Calculated properties

Crystal	Case	Functional	Remark	Result
a-InGaZnO$_{4}$ model prepared by cooling at 3 K/ps	O atom (bonded to 1 In, 1 Ga and 2 Zn; to 2 In, 1 Ga and 1 Zn without the defect; 3.65 Å from the defect) at an O vacancy (charge +2; the missing O was bonded to 2 In and 1 Ga; nearest metals In at 2.0 Å, Ga at 2.1 Å, Ga at 2.5 Å, In at 2.7 Å and Ga at 3.3 Å)	r2SCAN	such values missed their lab check; a learned potential made the glass	quadrupole coupling C_Q of ¹⁷O 3.24 MHz; field-gradient asymmetry η 0.59
clean MgO(100) surface	Cl atom (in Cl3Si; bonded to Si, and to Mg of the surface; Cl-Si 2.07 Å, Cl-surface Mg 2.68 Å) of the adsorbed product of the step Si2Cl6 → SiCl3* + SiCl3* (SiCl3 = trichlorosilyl), at a coverage of 0.71/nm²	r²SCAN ΔSCF on r²SCAN+rVV10 geometries	its lab check passed, but had no case like this; the product may have lower forms	core-level Cl 2p3/2 binding energy (from the vacuum level of the adsorbate-free surface, calibrated to one measured line) 204.97 eV
Σ9 (221) symmetric tilt boundary about [1$\bar{1}$0] in fcc Cu, with Pb on a Cu site	0.39 nm² of GB area per Pb atom, stretched perpendicular to the GB plane at 0 K, in-plane lattice parameters fixed, bicrystal of 80 sites, 5.1 Å minimum width, GBs 12 Å apart, strain measured from the undoped bicrystal length, tension taken as positive	PBEsol	-	normal stress (at 0% strain) -4.9 GPa; normal stress (at 3% strain) 0.2 GPa; normal stress (at 6% strain) 4.5 GPa; normal stress (at 9% strain) 8.3 GPa; normal stress (at 12% strain) 10.1 GPa; normal stress (at 15% strain) 12.9 GPa
dissociation step H$_{2}$(a) → 2 H(a) over Rh(211) with an adlayer of 2.8 CH$_{2}$CHCH$_{2}$ per nm²	lateral cell area: 1.07 nm²	harmonic transition-state theory on optB88-vdW//rev-vdW-DF2	the same calculation in rev-vdW-DF2 missed its lab check on clean surfaces' barriers; the barrier may be too high, as the path starts above the reactants' lowest state	log10 of the backward rate constant in s⁻¹ (300 °C, per site at unit coverages) 7.1; log10 of the reaction probability per collision from the gas (300 °C, if the layer doesn't block it) -1.6